Relaxed structures from a DFT study of F on O's site next to Hf on Al's site in Al2O3 (C2/m)

They can include metastable forms and reference structures, such as a clean host or a free molecule. Learned potentials proposed many of the starting structures, and made any amorphous part.

A periodic cell (Al75FHfO113), relaxed in HSE06:
190
Lattice="1.3653 11.6324 -5.4461 -10.4372 5.8162 -5.4461 3.1706 7.2702 10.8922" pbc="T T T"
Al -8.386 17.428 -9.271
O -8.033 11.631 -7.574
O -8.013 14.542 -7.575
O -7.991 17.453 -7.564
Al -5.199 13.079 -7.066
Al -5.203 15.992 -7.062
O -4.27 11.621 -6.779
O -4.263 14.536 -6.775
Al -2.427 14.504 -6.452
Al -8.334 10.18 -6.441
Al -8.325 13.089 -6.448
Al -8.317 16.005 -6.44
O -6.497 10.179 -5.817
O -0.578 11.597 -5.823
O -6.499 13.085 -5.825
O -6.491 15.987 -5.81
O -6.48 18.89 -5.793
O -8.463 8.72 -5.088
O -2.578 10.163 -5.091
O -8.472 11.646 -5.091
O -2.599 13.046 -5.107
O -8.492 14.543 -5.077
O -2.695 16.03 -5.045
Al -6.645 5.81 -4.456
Al -6.641 8.725 -4.464
Al -0.736 10.136 -4.466
Al -6.643 11.633 -4.467
Al -0.72 12.967 -4.495
Al -6.674 14.531 -4.458
Al -6.663 17.466 -4.447
Al -6.631 20.351 -4.408
O -4.813 8.729 -4.134
O 1.112 10.162 -4.13
O -4.816 11.63 -4.138
O 1.134 13.077 -4.117
O -4.845 14.503 -4.141
O -4.833 17.492 -4.138
Al -3.879 7.274 -3.858
Al -3.875 10.182 -3.857
Al -3.871 13.077 -3.843
Al -4.022 15.995 -3.824
O -6.963 4.355 -3.323
O -6.971 7.271 -3.33
O -1.055 8.705 -3.334
O -6.978 10.184 -3.332
O -1.039 11.559 -3.331
O -6.991 13.079 -3.323
O -1.108 14.233 -3.273
O -6.942 15.994 -3.315
O -6.947 18.896 -3.287
O -6.941 21.821 -3.297
O -3.483 7.296 -2.157
O -3.496 10.204 -2.151
O -3.467 4.369 -2.093
O -9.294 8.711 -2.093
O -3.5 13.095 -2.135
O -3.544 15.998 -2.147
O -3.488 18.902 -2.138
Al -0.624 8.766 -1.65
Al -0.672 2.9 -1.597
Al -0.673 5.838 -1.6
Al -6.589 7.278 -1.619
Al -6.575 10.195 -1.625
Al -0.642 11.688 -1.626
Al -6.582 13.093 -1.614
Al -0.649 14.647 -1.598
Al -6.57 15.997 -1.598
Al -6.554 18.903 -1.588
Al -6.548 21.811 -1.598
Al -0.626 17.206 -1.537
O -5.655 8.738 -1.352
O 0.236 4.371 -1.277
O -5.641 5.825 -1.342
O 0.267 7.293 -1.315
O 0.29 10.217 -1.33
O -5.642 11.644 -1.332
O 0.293 13.134 -1.309
O -5.642 14.54 -1.32
O -5.634 17.446 -1.299
O -5.619 20.357 -1.309
Al -3.816 5.865 -1.019
Al -3.829 8.765 -1.042
Al -3.8 11.655 -1.005
Al 2.117 13.094 -0.964
Al -3.796 14.545 -0.992
O 0.453 15.909 -0.977
Al -3.788 17.449 -0.988
Al -3.776 20.354 -1.001
O -1.974 2.817 -0.359
O -1.979 5.939 -0.351
O -1.945 8.809 -0.435
O -1.95 11.666 -0.383
O -7.855 13.104 -0.353
O -1.968 14.556 -0.351
O -7.821 10.188 -0.335
O -1.966 17.435 -0.328
O -3.983 7.361 0.295
O -3.946 10.215 0.344
O 1.962 11.632 0.379
O -3.949 13.097 0.359
O 2.027 14.5 0.437
O -3.96 15.996 0.367
O -3.948 18.903 0.362
O -3.93 21.8 0.36
Al -2.084 7.49 0.826
Al -2.108 10.268 0.972
Al -7.998 11.65 1.022
Al -2.11 13.123 0.983
Al -2.13 16 1.017
Al -2.113 18.889 0.986
Hf -2.181 4.387 1.304
O -0.282 7.259 1.328
O -6.165 8.748 1.326
O -0.266 10.199 1.304
O -6.163 11.65 1.329
O -0.271 13.103 1.326
O -6.176 14.549 1.327
O -6.186 17.45 1.334
O -0.274 18.891 1.311
O -6.172 20.351 1.324
O -0.15 4.364 1.403
O -0.302 16 1.422
Al -5.237 7.296 1.595
Al 0.649 8.739 1.614
Al -5.227 10.199 1.605
Al 0.663 11.651 1.614
Al -5.23 13.103 1.611
Al 0.673 14.554 1.608
Al -5.244 16 1.614
Al 0.668 17.443 1.616
Al -5.238 18.897 1.607
Al -5.221 21.797 1.604
Al 0.753 2.865 1.654
Al 0.752 5.856 1.654
F -2.687 6.326 2.048
O -2.395 8.812 2.078
O -2.421 11.671 2.125
O -2.453 14.545 2.14
O -2.462 17.454 2.143
O -2.421 20.352 2.118
O 1.038 8.706 3.32
O -4.827 10.18 3.311
O 1.053 11.619 3.323
O -4.836 13.09 3.318
O 1.068 14.528 3.322
O -4.857 16.003 3.322
O 1.069 17.443 3.321
O 1.053 20.339 3.304
O 1.118 5.812 3.356
Al -2.021 8.653 3.799
Al -2.018 11.606 3.832
Al -2.021 14.526 3.834
Al -2.032 17.436 3.834
O -1.121 7.155 4.07
O -1.103 10.134 4.119
O -6.976 11.63 4.133
O -1.09 13.069 4.129
O -6.984 14.543 4.137
O -1.096 15.984 4.136
Al -5.138 11.63 4.448
Al 0.749 15.984 4.441
Al 0.737 18.883 4.441
Al 0.848 4.345 4.515
Al 0.73 7.249 4.475
Al 0.734 10.164 4.457
Al 0.748 13.079 4.451
Al -5.145 14.539 4.45
O -3.309 8.705 5.062
O 2.568 10.175 5.086
O -3.311 11.624 5.077
O 2.579 13.079 5.092
O -3.314 14.535 5.077
O 2.586 15.982 5.078
O 0.577 8.716 5.808
O 0.586 11.626 5.822
O -5.297 13.076 5.811
O 0.592 14.533 5.807
O 0.634 5.847 5.864
Al 2.423 8.724 6.442
Al -3.468 10.171 6.429
Al 2.414 11.626 6.45
Al 2.423 14.523 6.436
O -1.633 10.182 6.778
O -1.636 13.08 6.776
Al -0.714 8.715 7.047
Al -0.696 11.632 7.078
O 2.128 7.287 7.59
O 2.102 10.177 7.586
O 2.101 13.083 7.587
Al 2.535 7.268 9.284

A periodic cell (Al75FHfO113, charge -1, net moment 1 μB), relaxed in HSE06:
190
Lattice="1.3653 11.6324 -5.4461 -10.4372 5.8162 -5.4461 3.1706 7.2702 10.8922" pbc="T T T"
Al -8.406 17.442 -9.278
O -8.018 11.629 -7.568
O -8.003 14.538 -7.582
O -7.999 17.451 -7.575
Al -5.21 13.068 -7.077
Al -5.19 15.985 -7.061
O -4.274 11.618 -6.772
O -4.276 14.514 -6.821
Al -2.428 14.522 -6.469
Al -8.333 10.181 -6.431
Al -8.318 13.089 -6.439
Al -8.306 15.997 -6.448
O -6.497 10.177 -5.817
O -0.589 11.608 -5.81
O -6.492 13.08 -5.821
O -6.49 15.992 -5.825
O -6.497 18.905 -5.813
O -2.711 15.883 -5.225
O -8.469 8.715 -5.083
O -2.586 10.167 -5.08
O -8.475 11.64 -5.082
O -2.596 13.042 -5.084
O -8.457 14.561 -5.094
Al -6.654 5.812 -4.454
Al -6.65 8.727 -4.46
Al -0.747 10.164 -4.454
Al -6.649 11.636 -4.462
Al -0.75 13.049 -4.468
Al -6.638 14.547 -4.458
Al -6.676 17.457 -4.442
Al -6.618 20.338 -4.431
O -4.9 17.47 -4.157
O -4.819 8.739 -4.145
O 1.1 10.171 -4.126
O -4.819 11.64 -4.126
O 1.106 13.088 -4.111
O -4.821 14.549 -4.13
Al -3.889 7.281 -3.875
Al -3.881 10.19 -3.841
Al -3.882 13.101 -3.832
Al -3.917 16.051 -3.823
F -2.597 17.351 -3.522
O -6.962 4.359 -3.325
O -6.967 7.273 -3.327
O -1.052 8.717 -3.322
O -6.977 10.183 -3.328
O -1.046 11.598 -3.319
O -6.981 13.086 -3.326
O -6.982 15.986 -3.31
O -6.99 18.907 -3.299
O -6.942 21.805 -3.309
O -1.114 14.364 -3.223
O -3.454 4.364 -2.172
O -3.481 7.3 -2.186
O -9.331 8.717 -2.11
O -3.484 10.185 -2.137
O -3.516 13.07 -2.118
O -3.654 15.911 -2.069
O -3.565 18.947 -2.079
Al -0.673 2.901 -1.594
Al -0.651 5.828 -1.638
Al -6.578 7.277 -1.613
Al -0.636 8.741 -1.623
Al -6.578 10.178 -1.62
Al -0.649 11.651 -1.614
Al -6.601 13.07 -1.613
Al -6.56 15.986 -1.605
Al -6.555 18.908 -1.606
Al -6.567 21.82 -1.604
Al -0.652 14.564 -1.544
O -5.631 5.825 -1.363
O 0.254 4.366 -1.299
O 0.286 7.278 -1.338
O -5.642 8.733 -1.35
O 0.292 10.194 -1.327
O -5.649 11.627 -1.324
O 0.293 13.092 -1.29
O -5.686 14.507 -1.279
O -5.652 17.449 -1.29
O -5.65 20.374 -1.292
O 0.356 15.958 -1.193
Al -3.799 5.846 -1.082
Al -3.798 8.735 -1.012
Al -3.803 11.629 -0.994
Al 2.125 13.091 -0.98
Al -3.84 14.508 -0.964
Al -3.795 17.435 -0.989
Al -3.807 20.366 -0.984
O -1.966 2.816 -0.378
O -1.981 5.921 -0.449
O -1.924 8.776 -0.381
O -1.95 11.649 -0.371
O -1.952 17.439 -0.385
O -7.842 10.177 -0.35
O -7.866 13.083 -0.343
O -1.974 14.536 -0.341
O -3.936 7.367 0.276
O -3.942 10.201 0.359
O 1.96 11.635 0.37
O -3.956 13.08 0.377
O 1.989 14.531 0.396
O -3.956 15.989 0.403
O -3.948 18.898 0.387
O -3.944 21.812 0.365
Al -2.029 7.379 0.953
Al -2.102 10.217 0.981
Al -8.01 11.631 1.013
Al -2.115 13.104 0.997
Al -2.122 15.999 0.986
Al -2.116 18.885 0.967
Hf -2.229 4.549 1.242
O -0.188 7.334 1.285
O -6.145 8.678 1.325
O -0.255 10.203 1.323
O -6.171 11.617 1.328
O -0.271 13.105 1.33
O -6.178 14.536 1.345
O -6.181 17.448 1.342
O -0.282 18.898 1.324
O -6.173 20.352 1.328
O -0.171 4.366 1.363
O -0.284 15.991 1.354
Al 0.714 2.886 1.635
Al 0.699 5.862 1.646
Al -5.164 7.195 1.614
Al 0.721 8.778 1.623
Al -5.24 10.148 1.607
Al 0.668 11.658 1.613
Al -5.248 13.076 1.618
Al 0.677 14.552 1.613
Al -5.247 15.993 1.628
Al 0.652 17.446 1.61
Al -5.237 18.897 1.617
Al -5.235 21.804 1.608
O -2.408 8.766 2.122
O -2.417 11.649 2.127
O -2.438 14.541 2.137
O -2.43 17.445 2.127
O -2.435 20.343 2.111
O 1.092 5.83 3.35
O 1.083 8.735 3.335
O -4.847 10.184 3.317
O 1.065 11.636 3.318
O -4.839 13.086 3.32
O 1.066 14.545 3.321
O -4.849 15.999 3.331
O 1.057 17.445 3.318
O 1.049 20.335 3.306
Al -1.968 5.774 3.737
Al -2.019 8.702 3.836
Al -2.022 11.624 3.833
Al -2.026 14.532 3.832
Al -2.034 17.437 3.828
O -1.087 10.171 4.123
O -6.991 11.637 4.133
O -1.087 13.081 4.123
O -6.985 14.54 4.134
O -1.096 15.987 4.128
O -1.068 7.271 4.165
Al -5.15 11.631 4.447
Al 0.756 13.089 4.446
Al 0.744 15.995 4.449
Al 0.788 4.355 4.488
Al 0.749 7.275 4.481
Al 0.753 10.183 4.458
Al -5.15 14.539 4.453
Al 0.736 18.895 4.455
O -3.323 8.727 5.072
O 2.578 10.184 5.092
O -3.32 11.63 5.073
O 2.578 13.091 5.08
O -3.32 14.535 5.075
O 2.575 15.998 5.083
O 0.61 5.819 5.848
O 0.596 8.732 5.828
O 0.592 11.634 5.803
O -5.309 13.083 5.813
O 0.59 14.542 5.8
Al -3.48 10.168 6.435
Al 2.425 11.627 6.439
Al 2.426 14.537 6.431
Al 2.424 8.726 6.454
O -1.644 13.088 6.747
O -1.641 10.175 6.753
Al -0.708 11.632 7.03
Al -0.715 8.718 7.05
O 2.119 7.272 7.591
O 2.115 10.18 7.586
O 2.113 13.087 7.559
Al 2.513 7.274 9.293

A periodic cell (Al75FHfO113, charge -2), relaxed in HSE06:
190
Lattice="1.3653 11.6324 -5.4461 -10.4372 5.8162 -5.4461 3.1706 7.2702 10.8922" pbc="T T T"
Al -8.404 17.438 -9.275
O -8.019 11.634 -7.561
O -8.005 14.544 -7.579
O -8.008 17.463 -7.571
Al -5.212 13.062 -7.077
Al -5.184 15.984 -7.061
O -4.281 11.608 -6.777
O -4.279 14.508 -6.824
Al -2.425 14.521 -6.465
Al -8.336 10.186 -6.421
Al -8.324 13.094 -6.432
Al -8.312 16.009 -6.447
O -6.499 10.175 -5.812
O -0.588 11.597 -5.817
O -6.494 13.079 -5.821
O -6.489 15.996 -5.83
O -6.496 18.902 -5.81
O -2.72 15.88 -5.222
O -8.465 8.712 -5.077
O -2.589 10.159 -5.082
O -8.479 11.636 -5.075
O -2.61 13.019 -5.109
O -8.446 14.574 -5.097
Al -6.651 5.81 -4.455
Al -6.649 8.726 -4.456
Al -6.652 11.637 -4.458
Al -0.747 13.031 -4.492
Al -6.632 14.55 -4.461
Al -0.749 10.157 -4.45
Al -6.678 17.461 -4.447
Al -6.61 20.333 -4.42
O -4.91 17.468 -4.161
O -4.82 8.738 -4.146
O 1.104 10.167 -4.128
O -4.818 11.64 -4.126
O 1.118 13.079 -4.123
O -4.819 14.545 -4.135
Al -3.891 7.28 -3.874
Al -3.882 10.189 -3.839
Al -3.871 13.101 -3.836
Al -3.92 16.052 -3.823
F -2.636 17.354 -3.507
O -6.96 4.356 -3.327
O -6.961 7.269 -3.326
O -1.05 8.714 -3.316
O -6.968 10.182 -3.325
O -1.042 11.583 -3.328
O -6.979 13.089 -3.327
O -1.146 14.278 -3.272
O -6.982 15.986 -3.309
O -6.982 18.903 -3.289
O -6.929 21.809 -3.3
O -3.465 4.355 -2.176
O -3.483 7.299 -2.191
O -9.299 8.723 -2.108
O -3.487 10.18 -2.135
O -3.527 13.066 -2.119
O -3.708 15.913 -2.064
O -3.579 18.95 -2.073
Al -0.614 17.319 -1.723
Al -0.674 2.908 -1.591
Al -0.656 5.836 -1.634
Al -6.576 7.273 -1.608
Al -0.64 8.76 -1.609
Al -6.57 10.174 -1.618
Al -0.64 11.712 -1.624
Al -6.605 13.066 -1.612
Al -0.689 14.712 -1.631
Al -6.55 15.985 -1.604
Al -6.552 18.911 -1.598
Al -6.565 21.825 -1.596
O -5.628 5.822 -1.37
O 0.258 4.371 -1.3
O 0.287 7.29 -1.345
O -5.64 8.73 -1.35
O 0.286 10.224 -1.327
O -5.65 11.626 -1.322
O 0.278 13.172 -1.311
O -5.693 14.5 -1.269
O -5.659 17.453 -1.274
O -5.652 20.379 -1.282
Al -3.786 5.843 -1.069
O 0.435 15.976 -1.059
Al -3.786 8.721 -1.002
Al -3.799 11.626 -0.994
Al 2.103 13.115 -0.978
Al -3.837 14.507 -0.964
Al -3.796 17.434 -0.987
Al -3.807 20.365 -0.979
O -1.988 5.907 -0.481
O -1.972 2.798 -0.396
O -1.925 8.772 -0.369
O -1.946 11.656 -0.378
O -1.97 17.45 -0.357
O -7.825 10.18 -0.338
O -7.86 13.088 -0.335
O -1.981 14.548 -0.347
O -3.954 7.357 0.267
O -3.941 10.202 0.36
O 1.956 11.642 0.371
O -3.956 13.077 0.375
O 2.018 14.519 0.421
O -3.966 15.99 0.411
O -3.957 18.908 0.394
O -3.943 21.813 0.368
Al -2.006 7.317 1.02
Al -2.094 10.202 0.976
Al -8 11.639 1.026
Al -2.107 13.107 0.976
Al -2.128 15.999 0.981
Al -2.121 18.875 0.966
Hf -2.241 4.544 1.286
O -0.144 7.357 1.272
O -6.14 8.677 1.332
O -0.245 10.206 1.327
O -6.162 11.619 1.336
O -0.269 13.107 1.328
O -0.286 18.895 1.327
O -6.174 20.353 1.331
O -0.17 4.351 1.373
O -6.175 14.538 1.353
O -0.3 15.995 1.396
O -6.182 17.45 1.351
Al 0.716 2.88 1.644
Al -5.159 7.185 1.614
Al 0.743 8.79 1.631
Al -5.233 10.146 1.609
Al 0.667 11.664 1.615
Al -5.24 13.079 1.619
Al 0.675 14.559 1.598
Al -5.247 15.996 1.636
Al 0.652 17.444 1.602
Al -5.239 18.899 1.625
Al -5.234 21.802 1.611
Al 0.678 5.86 1.655
O -2.405 8.775 2.129
O -2.409 11.647 2.119
O -2.445 14.534 2.135
O -2.45 17.442 2.137
O -2.437 20.34 2.111
O 1.089 8.734 3.345
O -4.85 10.186 3.321
O 1.063 11.634 3.32
O -4.838 13.088 3.324
O 1.063 14.542 3.316
O -4.847 16.003 3.338
O 1.056 17.442 3.316
O 1.043 20.329 3.298
O 1.121 5.832 3.351
Al -2.013 8.671 3.837
Al -2.019 11.609 3.824
Al -2.026 14.523 3.826
Al -2.041 17.428 3.83
O -1.087 10.155 4.127
O -6.987 11.641 4.139
O -1.088 13.071 4.121
O -6.979 14.547 4.135
O -1.102 15.979 4.133
O -1.073 7.234 4.163
Al -5.146 11.631 4.449
Al 0.756 13.089 4.444
Al 0.741 15.993 4.444
Al 0.729 18.892 4.448
Al 0.826 4.36 4.499
Al 0.741 7.264 4.485
Al 0.753 10.179 4.463
Al -5.148 14.542 4.457
O -3.323 8.725 5.073
O 2.582 10.186 5.094
O -3.317 11.627 5.069
O 2.576 13.093 5.082
O -3.318 14.532 5.074
O 2.574 15.995 5.085
O 0.596 8.733 5.832
O 0.592 11.632 5.804
O -5.304 13.078 5.816
O 0.588 14.54 5.799
O 0.637 5.841 5.876
Al -3.478 10.162 6.432
Al 2.426 11.628 6.44
Al 2.423 14.536 6.437
Al 2.428 8.727 6.453
O -1.643 10.173 6.749
O -1.643 13.085 6.741
Al -0.719 8.714 7.047
Al -0.711 11.628 7.03
O 2.134 7.281 7.599
O 2.119 10.182 7.585
O 2.117 13.086 7.557
Al 2.522 7.281 9.298

A periodic cell (Al75FHfO113), relaxed in DD-r2SCAN (33.2% exact exchange):
190
Lattice="1.3586 11.5454 -5.41 -10.3475 5.7727 -5.41 3.1359 7.2159 10.82" pbc="T T T"
Al -8.309 17.297 -9.21
O -7.959 11.544 -7.525
O -7.939 14.433 -7.525
O -7.916 17.323 -7.514
Al -5.156 12.981 -7.02
Al -5.16 15.873 -7.015
O -4.231 11.534 -6.737
O -4.224 14.428 -6.733
Al -8.262 10.103 -6.397
Al -8.253 12.991 -6.406
Al -2.403 14.395 -6.408
Al -8.245 15.885 -6.397
O -6.439 10.103 -5.778
O -0.569 11.51 -5.782
O -6.441 12.988 -5.785
O -6.434 15.867 -5.769
O -6.423 18.75 -5.752
O -8.391 8.654 -5.057
O -2.556 10.086 -5.06
O -8.4 11.559 -5.061
O -2.577 12.947 -5.076
O -8.422 14.435 -5.045
O -2.676 15.912 -5.015
Al -0.714 12.869 -4.464
Al -6.589 5.767 -4.427
Al -6.585 8.66 -4.436
Al -0.729 10.06 -4.437
Al -6.586 11.546 -4.439
Al -6.62 14.421 -4.429
Al -6.609 17.335 -4.417
Al -6.576 20.2 -4.38
O -4.773 8.663 -4.105
O 1.103 10.086 -4.101
O -4.775 11.543 -4.11
O 1.126 12.979 -4.088
O -4.806 14.393 -4.112
O -4.796 17.362 -4.109
Al -3.843 7.219 -3.831
Al -3.838 10.105 -3.831
Al -3.834 12.979 -3.818
Al -3.989 15.875 -3.801
O -6.91 4.323 -3.3
O -6.917 7.217 -3.308
O -1.05 8.64 -3.311
O -6.925 10.108 -3.31
O -1.035 11.471 -3.309
O -6.938 12.981 -3.301
O -6.89 15.874 -3.292
O -6.894 18.756 -3.265
O -6.887 21.659 -3.274
O -1.106 14.12 -3.247
O -3.434 4.337 -2.079
O -3.451 7.241 -2.141
O -9.217 8.647 -2.078
O -3.463 10.128 -2.137
O -3.47 12.996 -2.121
O -3.513 15.88 -2.137
O -3.455 18.761 -2.125
Al -0.67 2.878 -1.585
Al -0.672 5.795 -1.588
Al -6.539 7.224 -1.608
Al -0.624 8.701 -1.638
Al -6.525 10.119 -1.614
Al -0.641 11.602 -1.615
Al -6.531 12.995 -1.603
Al -0.644 14.538 -1.589
Al -6.521 15.878 -1.587
Al -6.505 18.762 -1.577
Al -6.498 21.648 -1.587
Al -0.622 17.084 -1.533
O 0.234 4.339 -1.27
O -5.596 5.782 -1.335
O 0.264 7.239 -1.307
O -5.608 8.672 -1.344
O 0.287 10.142 -1.322
O -5.596 11.556 -1.325
O 0.292 13.035 -1.3
O -5.596 14.432 -1.314
O -5.588 17.316 -1.293
O -5.573 20.205 -1.302
Al -3.786 5.82 -1.009
Al -3.796 8.7 -1.033
Al -3.769 11.568 -0.999
Al 2.1 12.996 -0.956
Al -3.764 14.436 -0.987
O 0.444 15.794 -0.97
Al -3.758 17.319 -0.983
Al -3.746 20.202 -0.994
O -1.959 2.794 -0.354
O -1.93 8.743 -0.428
O -1.935 11.58 -0.378
O -1.964 5.897 -0.343
O -7.758 10.112 -0.33
O -7.791 13.007 -0.349
O -1.951 14.449 -0.35
O -1.949 17.304 -0.331
O -3.951 7.304 0.297
O -3.918 10.138 0.339
O 1.943 11.545 0.375
O -3.92 13 0.354
O 2.006 14.394 0.432
O -3.931 15.877 0.361
O -3.918 18.761 0.357
O -3.901 21.637 0.356
Al -2.071 7.434 0.826
Al -2.095 10.192 0.965
Al -7.935 11.563 1.015
Al -2.096 13.025 0.975
Al -2.115 15.88 1.007
Al -2.099 18.748 0.977
Hf -2.166 4.355 1.298
O -0.282 7.204 1.323
O -6.119 8.684 1.319
O -0.268 10.123 1.298
O -6.115 11.564 1.322
O -0.273 13.005 1.32
O -6.128 14.441 1.32
O -6.139 17.319 1.326
O -0.276 18.75 1.303
O -6.125 20.198 1.317
O -0.145 4.332 1.394
O -0.303 15.88 1.414
Al 0.749 2.843 1.643
Al 0.749 5.812 1.643
Al -5.196 7.242 1.584
Al 0.644 8.674 1.604
Al -5.184 10.123 1.595
Al 0.657 11.564 1.604
Al -5.187 13.005 1.601
Al 0.666 14.445 1.598
Al -5.201 15.88 1.602
Al 0.662 17.312 1.605
Al -5.195 18.755 1.596
Al -5.178 21.634 1.594
F -2.663 6.286 2.048
O -2.384 8.748 2.066
O -2.409 11.584 2.111
O -2.441 14.436 2.125
O -2.448 17.324 2.125
O -2.41 20.2 2.104
O 1.108 5.768 3.335
O 1.031 8.641 3.298
O -4.787 10.104 3.289
O 1.045 11.533 3.301
O -4.796 12.992 3.296
O 1.06 14.419 3.3
O -4.816 15.883 3.299
O 1.061 17.312 3.298
O 1.044 20.186 3.281
Al -2.013 8.59 3.774
Al -2.01 11.52 3.806
Al -2.012 14.417 3.808
Al -2.023 17.305 3.806
O -1.114 7.104 4.04
O -1.097 10.06 4.09
O -6.923 11.543 4.104
O -1.086 12.971 4.1
O -6.931 14.435 4.108
O -1.091 15.865 4.106
Al 0.721 7.196 4.447
Al 0.724 10.088 4.428
Al -5.1 11.544 4.42
Al 0.738 12.981 4.423
Al -5.107 14.43 4.421
Al 0.738 15.864 4.413
Al 0.727 18.742 4.411
Al 0.834 4.313 4.487
O -3.287 8.641 5.03
O -3.289 11.537 5.046
O -3.291 14.426 5.045
O 2.56 15.862 5.047
O 2.542 10.099 5.055
O 2.553 12.981 5.061
O 0.622 5.803 5.824
O 0.565 8.65 5.768
O 0.574 11.539 5.782
O -5.261 12.978 5.77
O 0.58 14.424 5.767
Al 2.395 8.659 6.399
Al -3.448 10.095 6.386
Al 2.387 11.54 6.408
Al 2.395 14.414 6.394
O -1.628 10.106 6.735
O -1.63 12.982 6.734
Al -0.713 8.65 7.001
Al -0.694 11.544 7.032
O 2.099 7.232 7.541
O 2.072 10.101 7.537
O 2.071 12.985 7.538
Al 2.501 7.213 9.223

A periodic cell (Al75FHfO113, charge -1, net moment 1 μB), relaxed in DD-r2SCAN (33.2% exact exchange):
190
Lattice="1.3586 11.5454 -5.41 -10.3475 5.7727 -5.41 3.1359 7.2159 10.82" pbc="T T T"
Al -8.327 17.311 -9.216
O -7.941 11.542 -7.518
O -7.927 14.429 -7.532
O -7.923 17.32 -7.524
Al -5.164 12.97 -7.03
Al -5.145 15.866 -7.013
O -4.234 14.405 -6.779
O -4.232 11.531 -6.729
Al -8.258 10.105 -6.387
Al -8.243 12.991 -6.396
Al -2.401 14.414 -6.424
Al -8.232 15.877 -6.404
O -6.437 10.101 -5.776
O -0.579 11.521 -5.769
O -6.432 12.983 -5.78
O -6.431 15.872 -5.784
O -6.439 18.764 -5.771
O -2.69 15.766 -5.193
O -8.396 8.65 -5.051
O -8.401 11.554 -5.051
O -2.572 12.944 -5.052
O -8.385 14.451 -5.062
O -2.562 10.091 -5.048
Al -6.598 5.769 -4.424
Al -6.592 8.662 -4.431
Al -0.738 10.088 -4.425
Al -6.591 11.55 -4.433
Al -0.741 12.952 -4.436
Al -6.582 14.438 -4.429
Al -6.621 17.326 -4.413
Al -6.561 20.186 -4.402
O -4.777 8.674 -4.115
O 1.093 10.094 -4.097
O -4.777 11.554 -4.097
O 1.1 12.989 -4.081
O -4.78 14.441 -4.101
O -4.862 17.34 -4.128
Al -3.852 7.227 -3.848
Al -3.843 10.114 -3.815
Al -3.843 13.005 -3.806
Al -3.881 15.932 -3.8
F -2.583 17.225 -3.506
O -6.907 4.326 -3.302
O -6.912 7.219 -3.303
O -1.045 8.651 -3.3
O -6.922 10.107 -3.305
O -1.039 11.51 -3.296
O -6.926 12.988 -3.303
O -6.928 15.866 -3.287
O -6.936 18.765 -3.276
O -6.887 21.642 -3.286
O -1.109 14.251 -3.195
O -3.417 4.333 -2.157
O -3.447 7.246 -2.171
O -9.25 8.651 -2.094
O -3.45 10.11 -2.122
O -3.483 12.972 -2.103
O -3.616 15.792 -2.057
O -3.529 18.806 -2.065
Al -0.669 2.88 -1.581
Al -0.647 5.786 -1.625
Al -6.526 7.223 -1.602
Al -0.632 8.676 -1.613
Al -6.526 10.102 -1.609
Al -0.646 11.562 -1.603
Al -6.548 12.973 -1.602
Al -6.51 15.867 -1.594
Al -6.503 18.767 -1.595
Al -6.515 21.657 -1.592
Al -0.647 14.449 -1.531
O -5.584 5.782 -1.356
O 0.254 4.334 -1.292
O 0.287 7.224 -1.332
O -5.594 8.668 -1.342
O 0.292 10.117 -1.319
O -5.602 11.54 -1.316
O 0.294 12.991 -1.28
O -5.637 14.4 -1.272
O -5.605 17.318 -1.283
O -5.602 20.222 -1.284
O 0.352 15.837 -1.186
Al -3.767 5.802 -1.073
Al -3.765 8.67 -1.006
Al -3.771 11.542 -0.986
Al 2.11 12.992 -0.973
Al -3.806 14.4 -0.958
Al -3.763 17.305 -0.983
Al -3.774 20.214 -0.977
O -1.949 2.795 -0.371
O -1.963 5.885 -0.442
O -1.907 8.713 -0.378
O -1.933 11.562 -0.365
O -1.933 17.308 -0.382
O -7.777 10.101 -0.345
O -7.799 12.986 -0.337
O -1.957 14.427 -0.336
O -3.903 7.314 0.273
O -3.911 10.125 0.356
O 1.942 11.547 0.366
O -3.926 12.982 0.373
O 1.97 14.423 0.392
O -3.925 15.871 0.398
O -3.917 18.756 0.383
O -3.913 21.649 0.361
Al -2.013 7.326 0.94
Al -2.087 10.141 0.974
Al -7.946 11.544 1.007
Al -2.101 13.005 0.991
Al -2.106 15.879 0.979
Al -2.1 18.744 0.961
Hf -2.213 4.52 1.241
O -0.188 7.278 1.277
O -6.096 8.612 1.319
O -0.255 10.127 1.317
O -6.122 11.529 1.323
O -0.271 13.008 1.324
O -6.13 14.427 1.339
O -0.283 15.871 1.348
O -6.133 17.317 1.335
O -0.282 18.757 1.318
O -6.124 20.2 1.321
O -0.165 4.334 1.356
Al 0.711 2.864 1.625
Al 0.699 5.818 1.635
Al -5.119 7.139 1.604
Al 0.716 8.712 1.612
Al -5.195 10.071 1.597
Al 0.664 11.571 1.603
Al -5.204 12.978 1.608
Al 0.673 14.443 1.604
Al -5.203 15.873 1.617
Al 0.649 17.316 1.6
Al -5.193 18.756 1.606
Al -5.19 21.64 1.598
O -2.392 8.698 2.107
O -2.404 11.561 2.115
O -2.425 14.432 2.124
O -2.416 17.315 2.113
O -2.422 20.191 2.098
O 1.084 5.786 3.329
O 1.075 8.669 3.313
O -4.805 10.108 3.295
O 1.057 11.549 3.296
O -4.798 12.988 3.299
O 1.059 14.436 3.299
O -4.807 15.88 3.308
O 1.051 17.314 3.297
O 1.043 20.183 3.284
Al -1.953 5.733 3.722
Al -2.009 8.638 3.811
Al -2.012 11.537 3.809
Al -2.015 14.424 3.808
Al -2.024 17.307 3.803
O -1.061 7.219 4.14
O -1.081 10.095 4.094
O -6.937 11.55 4.104
O -1.081 12.983 4.095
O -6.93 14.431 4.105
O -1.09 15.868 4.098
Al 0.744 10.107 4.43
Al -5.11 11.544 4.418
Al 0.748 12.991 4.418
Al -5.11 14.43 4.424
Al 0.736 15.876 4.421
Al 0.728 18.754 4.427
Al 0.779 4.322 4.459
Al 0.742 7.221 4.453
O -3.298 8.661 5.041
O -3.296 11.543 5.042
O 2.554 12.993 5.049
O -3.295 14.426 5.044
O 2.554 10.108 5.062
O 2.551 15.877 5.051
O 0.599 5.775 5.808
O 0.586 8.667 5.788
O 0.582 11.547 5.763
O -5.271 12.985 5.773
O 0.579 14.433 5.761
Al 2.398 8.661 6.412
Al -3.457 10.092 6.393
Al 2.398 11.541 6.397
Al 2.399 14.428 6.389
O -1.634 10.099 6.711
O -1.637 12.99 6.705
Al -0.711 8.653 7.004
Al -0.705 11.545 6.985
O 2.091 7.218 7.542
O 2.087 10.104 7.537
O 2.085 12.99 7.511
Al 2.482 7.22 9.232
